- Rh8Sn (space group I4/mmm): r2SCAN mean Bader effective charge QB of Rh -0.11 e, mean Bader effective charge QB of Sn 0.86 e
- RaSr2As2 (space group P-3m1): r2SCAN+rVV10 mean Bader effective charge QB of Ra 1.36 e, mean Bader effective charge QB of Sr 1.37 e, mean Bader effective charge QB of As -2.05 e